RPBE on rescaled rev-vdW-DF2 geometries predicts that out-diffusion of B at Si-terminated C49-TiSi2(021) (axes a < c < b, 1.2 B atoms/nm², from its most stable site up to 2.37 Å deep to that on the surface) (remark: not checked against measurements; the real surface would probably be partly covered by its own adatoms; metastable, as a structure with a displaced host atom lies lower; the saddle leads to a state with a displaced host atom; not the effective barrier, as the route passes a lower minimum that would trap the atom) has a saddle-point energy relative to the initial site, ZPE not included of 0.22 eV.

ωB97M-V//r²SCAN+rVV10 gives the reaction MgCl2* + DME(g) → MgCl2(DME)* (DME = 1,2-dimethoxyethane) at a top Mg atom (originally bonded to 5 O) on clean (100) surface of MgO (surface area of 1.41 nm² per cell) (remark: not checked against measurements; a state may be metastable) a ligand uptake energy (negative = exothermic) of -1.38 eV.

HSE06-D3(BJ) gives the band of the bend of NH bonded to three Al (the 3rd highest in wavenumber of 4 such; one mode per cell) at the reacting site after the step N-H* + HfCl4 → N-HfCl3* + HCl on NH2/H-terminated AlN(10-10) (one NH2 on each surface Al, one H on each surface N) (in-plane cell area of 0.9 nm²) (remark: not checked against measurements; this method's intensities are noisy here, and weak ones by twofold or more; the product may have lower forms) a per-cell infrared absorption intensity for light polarized normal to the surface of 7.0 km/mol.

r²SCAN with half a core hole predicts that an O atom (of a hydroxyl; neighbours In at 2.14 Å (which has 5 O), In at 2.20 Å (6 O); H at 0.977 Å; 0.98 Å from the defect) at interstitial H (charge +1; as a hydroxyl; nearest metals In at 2.6 Å, Ga at 2.7 Å, In at 2.7 Å, In at 3.3 Å and In at 3.4 Å) in amorphous InGaZnO_x (In/Ga/Zn molar ratio 10/1/1) (spectral broadening 1 eV, measured ZnO peak used as the energy calibration standard) (remark: such values missed their lab check; a learned potential made the glass; includes a lasting rearrangement of the glass) has a photon energy at which the O K-edge absorption cross section first reaches 0.25 Mb of 532.88 eV, an O K-edge XAS centroid (528–548 eV) of 539.62 eV, a location of the 1st of 3 maxima in the O K-edge absorption cross-section of 537.1 eV, a position of the 2nd of 3 oxygen K-edge absorption peaks of 539.3 eV and a hν at O K-edge XAS peak 3 of 3 of 545.4 eV.

r2SCAN meta-GGA gives Ge substituting for In at an undissociated screw dislocation in cubic indium(III) phosphide (F-43m) (Burgers vector 1/2⟨110⟩, line along ⟨110⟩, core structure: glide set, reconstructed with a double period, one defect per 16.7 Å of line) (remark: not checked against measurements) a (+1/0) transition level above the bulk valence band maximum for the defect at the dislocation core of 0.85 eV and a (0/-1) transition level above the bulk valence band maximum for the defect at the dislocation core of 0.89 eV.

HSE06 hybrid DFT gives an O vacancy near the interface of SiO2 on the polar faces of 4H-SiC (model 3) (5.3 Å into the amorphous SiO2 from interface 1, the Si face, (0001), of 4H-SiC against SiO2, at a site bonded to 2 Si) (remark: one site in one model) a total spin magnetisation in charge state +1 of 1 μB, a shortest distance between Si atoms on opposite sides of the vacancy, charge state +1 of 4.51 angstrom and a maximum on-site spin moment from Hirshfeld partitioning, on Si, charge state +1 of 0.67 μB.

r²SCAN+rVV10 predicts that the band of the in-plane vibration of H bonded to three Ru (the higher in wavenumber of 2 such; one mode per cell) at the reacting site after the step Pt(MeCp)Me3 → C9H15Pt* + H* (Pt(MeCp)Me3 dissociates at a C-H bond of the ring's methyl) on Ru(0001) + 1/4 ML O (hcp hollows, 2×2) (in-plane cell area of 1.0 nm²) (remark: such values missed their lab check in r2SCAN+rVV10; the product may have lower forms) has a harmonic frequency ω of 894 cm⁻¹ and a harmonic frequency ω of the deuterated analog (D for H) of 638 cm⁻¹.

HSE06 hybrid DFT gives V_As near the Al2O3/GaAs(001) interface (Ga-terminated GaAs) (IF 1, upper cation-terminated (001) GaAs face against Al2O3, depth 4.7 Å in GaAs, NN: 4 Ga) (remark: one site in one model; a metastable level; the defect moves or rebonds away from this site; this method missed its lab check; includes rebonding) an optical (vertical) defect level for charge -1 → -2, referenced to the valence band edge of GaAs of 1.62 eV, a relaxation energy after the vertical transition from charge -1 to -2 of 0.48 eV, an optical (vertical) defect level for charge -2 → -1, referenced to the valence band edge of GaAs of 0.41 eV, a relaxation energy after the vertical transition from charge -2 to -1 of 0.73 eV and an offset ΔQ of the potential energy minima in the configuration coordinate diagram, -1/-2 of 11.9 amu^½ Å.

r²SCAN+rVV10 predicts that the band of the Mo-Cl stretch of Cl bonded to Mo (mixed with the skeletal bend at Hf bonded to N and six O; one mode per cell) at the reacting site after the step N-H* + MoO2Cl2 → N-MoO2Cl* + HCl on aminated monoclinic HfO2(001) covered with bridging NH2 (3.8 per nm²) and bridging OH (3.8 per nm²) (in-plane cell area of 1.1 nm²) (remark: not checked against measurements; the product may have lower forms; less sure, as it couples to atoms that were held) has a per-cell infrared absorption intensity for light polarized normal to the surface of 24 km/mol.

PBEsol on r²SCAN geometries gives interstitial Cd in Nb4N3 (I4/mmm) (remark: not checked against measurements) an E_sol(Cd) vs. bulk Cd of 6.76 eV.

rev-vdW-DF2 gives a single Zn_N substitution 0.8 Å below the N-terminated (10-11) surface of ε-TaN (Zn moves off-site on relaxation) a Zn z-coordinate relative to the top atoms of the clean slab (positive towards vacuum) of 0.71 angstrom, a displacement Δr of Zn from its nominal lattice site of 1.66 angstrom, a shortest Zn–N distance of 2.19 angstrom, a shortest Zn–Ta distance of 2.65 angstrom, a Bader net atomic charge Q(Zn) of -0.16 e and a largest shift in a host atom's position of 0.15 angstrom.

r2SCAN meta-GGA gives a Zn atom (bonded to 3 O; to 4 O without the defect; 2.02 Å from the defect) at an O vacancy holding one H (charge -1; as H on metal; the missing O was bonded to 3 In and 1 Zn; nearest metals Zn at 1.8 Å, In at 1.9 Å, Zn at 2.0 Å, In at 2.8 Å and In at 3.7 Å) in amorphous oxide of In and Zn in the atomic ratio 1:3 (remark: not checked against measurements; a learned potential made the glass; it may ionize in a larger cell; metals trap two of the electrons, and in HSE06 such forms are almost never as stable as charge +1; includes a lasting rearrangement of the glass; without the cell's charged background, about 0.2 eV higher per unit of positive charge; with the core hole its sign may differ) an initial-state ΔBE(Zn 1s) vs. the Zn mean in the defect-free film of 0.57 eV and an initial-state Zn 1s core-level binding energy shift relative to the same atom in the defect-free structure of 0.53 eV.